compound & symmetry & case & method & result \\
\hline
ordered Sc$_2$S$_{0.5}$Se$_{2.5}$ & C2/m, No. 12 & uniaxial strain ε = +2.4% along [100] & PET-OMAD-S (machine-learned potential) & ΔE vs. the undeformed cell 3.831 meV atom⁻¹; applied uniaxial stress (σ > 0 for tension) 2.203 GPa \\
B4PAsSb2 & Amm2 & - & r2SCAN & volume 15.3 Å³ per atom \\
ordered Hg$_{0.4}$Zn$_{0.6}$S & R3m, No. 160 & uniaxial strain ε = -1% along [1$\bar{1}$00] & HSE06 & average Poisson strain 0.319 % \\
ordered Mg$_{0.5}$Hg$_{0.5}$S & C2/c, No. 15 & - & r2SCAN & B$_0$ 30 GPa \\
indium arsenide & P6$_3$/mmc, No. 194 & - & r²SCAN-L & density of states N(E) averaged over approximately E$_F$ ± 0.2 eV 0.392 states/eV per atom; mean magnitude of the group velocity on the Fermi surface 6.763 10⁵ m/s \\
Ni$_3$Cd & Pmm2, No. 25 & in the Ni$_3$Ag lattice & HSEsol & calculated energy gap 0.00 eV \\
Sr4CuO5 & I4/m & - & r2SCAN & volume 15.7 Å³ per atom \\
V6Pt7 & R-3m & - & PET-OMat-S (machine-learned potential) & formation enthalpy -0.23 eV atom⁻¹ \\
CuInSn & F$\bar{4}$3m, No. 216 & uniaxial strain ε = +1% along [100] & PBEsol & volume 21.1 Å³ per atom \\
Hg$_5$ZnSe$_5$Te & P3, No. 143 & (0001)-plane biaxial strain: +3%, cell clamped out of plane & OFR2 & calculated energy gap 0.00 eV \\
Mn$_4$NiAl$_5$ & P4/mmm, No. 123 & +1% biaxial strain parallel to (100) & PBEsol & calculated energy gap 0.00 eV \\
Ti$_2$TaSe$_2$Te$_4$ & P3m1, No. 156 & - & LDA & density of states N(E) averaged over approximately E$_F$ ± 0.2 eV 0.806 states/eV per atom \\